Formula  Space group  Case  Method  Remark  Substitution energy [eV]
MgRh4Zn2In  P4/mmm  substitutional Cd impurity at the Mg site, 1 in 4  DFT (PBEsol)  -  0.88
chalcopyrite copper indium diselenide  -  substitutional Pt impurity at the Cu site, 1 in 8  DFT (r2SCAN)  -  1.53
CZTS  Pmn21  substitutional Pb impurity at the Sn site, 1 in 4  DFT (r2SCAN)  -  0.82
MgLa2Pt3Zn4  C222  substitutional Hg impurity at the Zn site (site 1 of 3), 1 in 12  PET-MAD-S 1.6 (machine-learned potential)  -  0.62
ordered Ge0.75Si0.25  Pmma  substitutional Sb impurity at the Ge site (site 1 of 3), 1 in 24  PET-MAD-S 1.6 (machine-learned potential)  -  0.73
SnGe3Te4  Pm  Cu substituting for Ge (site 2 of 3), 1 in 12  rVV10  -  0.65
In3Al2N3P2  Cm  substitutional Zn impurity at the In site (site 2 of 3), 1 in 9  WC  doubtful: it includes the strain energy of another functional's geometry  0.00
Ag2InAsTe4  I-4  substitutional Bi impurity at the As site, 1 in 4  r2SCAN+D3(BJ)  doubtful: it includes the strain energy of another functional's geometry  -0.69
Mg3CuAl3Ge2  P31m  substitutional Sb impurity at the Ge site, 1 in 6  DFT (r2SCAN)  -  0.35
KZn2BO3Br2  R32  S substituting for O, 1 in 12  hybrid DFT (HSE06)  -  2.91
B2 CoGa  -  substitutional Fe impurity at the Ga site, 1 in 16  PET-OMat-S (machine-learned potential)  -  0.30
ordered In0.75Al0.25As0.5Sb0.5  Amm2  substitutional Pb impurity at the In site (site 2 of 2), 1 in 12  DFT (LDA)  doubtful: it includes the strain energy of another functional's geometry  0.98